[r2SCAN] Σ65 (740)[001] symmetric tilt grain boundary in fcc Al (remark: not checked against measurements): work of separation = 1.65 J/m²
[harmonic transition-state theory on rev-vdW-DF2] reaction Mo(CH2CHCH2)Cp(CO)2* → Mo(cyclo[CCHCHCHCH])(CH2CHCH2)(CO)2* + H* on Mo(110) precovered with 1.1 (Cp) per nm², 1.75 nm² cell (remark: this method missed its lab check on clean surfaces' barriers; may be too fast, as any rise to the separated fragments isn't counted): log10 of the reaction probability per collision from the gas (300 °C, if the layer doesn't block it) = 0.0
[transition-state theory on HSE06-D3(BJ)//r2SCAN+rVV10] Cu2O(100) slab with 5.6 bridge-bonded OH per nm² (native Cu oxide model), reaction [C2H3O2]* + Hf(NMe2)4 → NMe2* + [C2H3O2]Hf(NMe2)3* (Hf(NMe2)4 = tetrakis(dimethylamido)hafnium) at a full inhibitor layer of acetic acid (bound by AcOH + OH* → C2H3O2* + H2O; 5.6 per nm²), 1.43 nm² cell, gas at 10 Pa (remark: not checked against measurements; an unconfirmed saddle; in the adsorbed product the ligand only bridges to the surface; with estimated vibrations): log10 of the reverse rate constant in s⁻¹ (250 °C) = 3.8
[RPBE//rev-vdW-DF2] splitting of chemisorbed SiF2I2 into adsorbed SiF2I and an iodine adatom on Si-terminated WSi2(112) with the tetragonal structure (remark: the reactant is unbound in this method, so this means little): activation barrier from the adsorbed reactant = 0.31 eV
[ωB97M-V//ωB97X-D3(BJ)] gas-phase dissociation BMeI⁺ → BI⁺ + CH3 (remark: not checked against measurements): dissociation energy at 0 K = 5.85 eV
[r2SCAN+rVV10] bare W(110), reaction HfCp(NMe2)3 → C11H22HfN3* + H* (by C-H scission; HfCp(NMe2)3 = (cyclopentadienyl)tris(dimethylamido)hafnium) at a full inhibitor layer of hexafluoroacetylacetone (enol) (bound by Hhfac → C5HO2F6* + ½ H2; 2.0 per nm²), less one molecule per cell,, 1.48 nm² cell (remark: not checked against measurements): reaction energy (from the separated reactants to the adsorbed products) = -3.11 eV
[LAK on r2SCAN geometries] amorphous In-Zn oxide (In:Zn = 1:3), In atom (bonded to 6 O; 3.82 Å from the defect) at an O vacancy (charge +2; the missing O was bonded to 1 In and 4 Zn; nearest metals Zn at 2.0 Å, Zn at 2.0 Å, In at 2.3 Å, Zn at 2.8 Å and Zn at 2.9 Å) (remark: such values missed their lab check, which had only other elements; a learned potential made the glass; the sign means little, as η is near 1): quadrupole coupling C_Q of ¹¹⁵In = 200 MHz
[r2SCAN+rVV10//rev-vdW-DF2] surface-bound SiF3CH3 on silicon-terminated TaSi2(10-12) (remark: the same calculation in rev-vdW-DF2 missed its lab check): adsorption energy (negative if bound) = -0.34 eV, formation energy (against CH4(g), SiH4(g), HF(g) and H2(g)) = -4.46 eV
[r2SCAN+rVV10] Sc-doped layered hexagonal GaN (33.3% of cation sites, layers held flat), clamped to the wurtzite phase's (0001) plane at 0% biaxial strain, one quasi-random Ga32Sc16N48 cell: effective coordination number of Ga = 3.1, mean bond length of Ga = 1.870 Å, effective coordination number of Sc = 4.0, mean bond length of Sc = 2.047 Å, effective coordination number of N = 3.2, mean bond length of N = 1.916 Å
[r2SCAN+rVV10] P42/nmc-phase HfO2 with 6.25% La and 6.25% Gd cation substitution, compensated by vacancies on 3.12% of the O sites, stress-free, one quasi-random Hf28La2Gd2O62 cell (remark: the tetragonal cell is distorted, and is tetragonal only on average): effective coordination number of La = 7.7, mean bond length of La = 2.440 Å, effective coordination number of Hf = 6.7, mean bond length of Hf = 2.138 Å, effective coordination number of Gd = 7.0, mean bond length of Gd = 2.336 Å
[HSE06-D3(BJ)//r2SCAN+rVV10] amorphous SiO2 surface with an OH density of 4.1 nm⁻², tetrakis(dimethylamido)zirconium adsorbed on a full inhibitor layer of bis(dimethylamino)dimethylsilane (bound by SiMe2(NMe2)2 + H* → SiC4H12N* + C2H7N; 2.1 per nm²), less one molecule per cell,, 1.45 nm² cell (remark: not checked against measurements; one patch of a glass that a learned potential made; the reference layer relaxed to a lower form; the slab has a lower form): molecular adsorption energy (negative if bound) = -0.92 eV
[PBE0-D3(BJ)/SMD//B3LYP-D4 with no outer waters] the aqueous equilibrium [Co(SO4)(H2O)5] + SO4²⁻ ⇌ [Co(SO4)2(H2O)4]²⁻ + H2O, ligand, in any protonation state: sulfate (remark: the same calculation in ωB97M-V/SMD missed its lab check; the method's mean absolute error on like measurements is 8.8 log units): log10 of the binding constant at 25 °C = 7.6
[B3LYP-D4/C-PCM] GeH2(SiH3)–SiH3 in aqueous solution, before any attack on the bond shown by the dash: Ge-Si distance (bond to the leaving group) = 2.391 Å
[rev-vdW-DF2] P2 adsorbed on Si-terminated Mo3Si(110) (remark: a bond is so stretched that an adsorbate may be little more than its pieces): net Bader charge on the adsorbate = -1.27 e, work function change on adsorption (one adsorbate per 1.35 nm²) = 0.22 eV, highest harmonic wavenumber of the adsorbate = 327 cm-1
[r2SCAN ΔSCF on r2SCAN+rVV10 geometries] OH-terminated amorphous HfO2 (6.7 OH nm⁻²), C atom (bonded to 3 H and O) of intact adsorbed MeOH, coverage 0.84 per nm² (remark: its lab check passed, but had no case like this; one small patch, and a learned potential made the glass): core-level C 1s binding energy (from the vacuum level of the adsorbate-free surface, calibrated to one measured line) = 291.25 eV
[rev-vdW-DF2] *SiH2OH → *SiHOH + *H over Ru(10-11) (remark: this method missed its lab check; the barrier may be far too high, as the path may not begin at the reactant's lowest pose): activation barrier from the adsorbed reactant = 0.45 eV
[RPBE at r2SCAN's lattice] α-aluminum oxide, (Ge_Al–H_i) defect complex, charge -2, C3 symmetry: bond length H-Ge (at the defect) = 1.557 Å
[PBE0-D3(BJ)] gaseous [V(NH2)4]2 (remark: a ground state's spin is unsure): energy of the triplet relative to the singlet = 0.6 kJ/mol
[PBEsol] fluorite-type cobalt disilicide, Nb–vacancy pair moving on the Co sublattice, path: the lowest for long-range travel (remark: a rival form or path lies close; not checked against measurements): lowest principal value of the saddle's elastic dipole less the ground state's orientation average (positive if it expands the crystal) = -2.9 eV, middle principal value of the saddle's elastic dipole less the ground state's orientation average (positive if it expands the crystal) = 7.6 eV, highest principal value of the saddle's elastic dipole less the ground state's orientation average (positive if it expands the crystal) = 14.4 eV
[r2SCAN+rVV10] P42/nmc tetragonal Hf0.5Zr0.5O2, Mg on 3.12% of cation sites, compensating O vacancies on 1.56% of O sites, clamped to the polar phase's (111) plane at -1% biaxial strain, in its own lowest orientation, one quasi-random Zr16Hf15MgO63 cell (remark: this method missed its lab check; the tetragonal cell is distorted, and is tetragonal only on average): energy relative to the polar Pca21 film = 31.6 meV per formula unit
[HSE06 (relaxed in HSE06)] interstitial O in amorphous In2O3 (remark: a learned potential made the glass; not checked against measurements, and a related check on crystals missed): standard deviation over sites of the effective correlation energy U = 0.34 eV
[r2SCAN+rVV10] individual W atom on a free-standing 1H-MoS2 membrane with a hole of one Mo atom and the six S atoms bonded to it, at the transition state for passing through: distance from the sheet's mid-plane = 0.02 Å, Bader charge of W = 0.40 e, Hirshfeld moment of W = 0.00 μB, net spin moment = 0 μB, shortest W-S distance = 2.21 Å, shortest W-Mo distance = 2.82 Å
[r2SCAN] F on O's site in amorphous In-Ga-Zn oxide (In:Ga:Zn = 4:1:1), charge -1, as a fluoride ion, with two electrons trapped near it, with F bonded to In at 2.21 Å, In at 2.26 Å, In at 2.35 Å (remark: a learned potential made the glass; in a larger cell the conduction band may take its electrons): highest harmonic wavenumber of the defect's atoms, with the host held = 331 cm-1, Bader charge of that F = -0.81 e
[CCSD(T)//ωB97X-D3(BJ)] gas-phase bond fission of InBr2I yielding InBr2 + I (remark: not checked against measurements): bond dissociation energy at 0 K = 2.57 eV